First-principles data

Crystal, Symmetry, System, Functional, Remark, Result, lab value
FeCo₂Si₆, "P3̄m1, no. 164", "(101̄0) face, 9.8 Å film", PET-OMat-S (machine-learned potential), -, surface energy 1.69 J/m^2, -
ordered In₀.₆₂₅Ga₀.₁₂₅Al₀.₂₅N, "Cm, no. 8", "Ge at the In position (site 4 of 5), 10% Ge", DFT-r2SCAN, -, calculated maximum bandgap in the neighbourhood of the Fermi energy 0.908 eV; calculated E_LUMO − E_HOMO 0.000 eV, -
ZrSeTe, "P3m1, no. 156", "2D form, 2 layers", optB88-vdW, -, density of states N(E) averaged over approximately EF ± 0.2 eV 0.243 states/eV per atom, -
Nb₂SC MAX phase, "P6₃/mmc, no. 194", "O at the C position, 1 in 8", DFT-PBEsol, -, ΔE_sub -0.99 eV, -
BeGeAs₂, "R3m, no. 160", "B at the Be position, 1 in 7", DFT-PBE, -, density of states N(E) averaged over approximately EF ± 0.4 eV 0.118 states/eV per atom, -
YGaO3, R3c, -, DFT-PBEsol, doubtful: it includes the strain energy of another functional's geometry, "E_mix (ref. Y₂O₃ and Ga₂O₃, both R3̄c) 4.921 meV/atom", -
LaOH, "P4/nmm, no. 129", "N at the O position, 1 in 8", DFT-r2SCAN, doubtful, total magnetization of the cell 1 μB, -
ZnO, "F4̄3m, no. 216", "(110) face, 6.4 Å film", HSE06@PBE, -, calculated bandgap energy 3.01 eV, "bulk ZnO (zinc blende, F-43m): band gap 3.27 eV"
GaSb, "Pa3̄, no. 205", "(001) face, 11.3 Å film", DFT-PBE, -, work function 4.31 eV, "GaSb (zincblende, F-43m): work function 4.76 eV"
InGa₄AlN₆, "P3m1, no. 156", "neutral missing Ga atom (site 4 of 4), 36-atom cell", DFT-PBE, "doubtful: the moment doesn't fit the electron count, so bands are partly filled on this k-mesh", total magnetization of the cell 2.75 μB; largest local magnetic moment (spin contribution) 0.278 μB, -
W3Mo, Immm, "(010) surface, 6.7 Å film", DFT-PBEsol, -, work function 4.89 eV, -
ordered TaSe₁.₅S₀.₅, "P3m1, no. 156", -, DFT-r2SCAN, doubtful: it includes the strain energy of another functional's geometry, formation energy per atom -0.96 eV/atom, -
Ga₃N₂As, "Imm2, no. 44", "(100) face, 6.9 Å film", DFT (LDA), -, conduction band minimum below the vacuum level 4.11 eV, -
MnSbSe₂I, "C2/m, no. 12", "neutral missing Mn atom (next to 4 I and 2 Se), 30-atom cell", r2SCAN0, -, total magnetization of the cell 23 μB; largest local magnetic moment (spin contribution) 4.579 μB, -
BaSr₂Sc₂S₆, "I4mm, no. 107", -, DFT-PBEsol, -, formation energy per atom -2.02 eV/atom, -
Al₆P₂As₃Sb, "Cm, no. 8", "(010) face, 18.2 Å film", HSE06@PBE, -, calculated minimum vertical band gap 2.098 eV, -